PBEsol predicts that a Cl atom occupying an O lattice site (site 1 of 2) in GaAlO3 (gallium aluminum oxide) (space group R32) (substitution level 1/24) has an a of 4.977 Å, a c lattice constant of 13.44 Å, an average distance from the dopant site to its 4 nearest neighbors of 2.264 Å and a change in cell volume per atom of 5.048 %.